B3LYP predicts that Na$_{2}$GeTeO$_{6}$ (No. 146) has a computed band gap of 4.87 eV. DFT-LDA predicts that the (11$\bar{2}$0) face of GeSnSSe (No. 160) (4.0 Å thick film) (remark: doubtful: it includes the strain energy of another functional's geometry) has a surface energy of 0.38 J/m2.